DFT results

[r2SCAN+rVV10] octafluorocyclobutane adsorbed on bare Si0.5Ge0.5(100), with buckled dimers (p(2×2)), coverage 0.82 per nm², intact (remark: this method missed its lab check; one random arrangement of the alloy): electronic adsorption energy ΔE_ads, exothermic negative = -0.42 eV
[CCSD(T)//PBE0-D3(BJ)] gas-phase reaction [YI3]2 → 2 YI3 (remark: not checked against measurements): ΔH_298K of dissociation = 206.9 kJ mol⁻¹